DFT results

rhombohedral TiMo₄ [No. 166], (0001) surface, 18.1 Å film by hybrid DFT (HSE06) → electronic density of states near the Fermi level (within about 0.2 eV) 0.482 states/eV per atom
monoclinic RuCo₂Ni₂ [No. 12], (100) surface, 10.8 Å film by DFT (r2SCAN) → electronic density of states near the Fermi level (within about 0.2 eV) 1.061 states/eV per atom, electron spin polarization in an energy window around EF -51.44 %, highest spin magnetic moment among all atomic sites 1.940 Bohr magnetons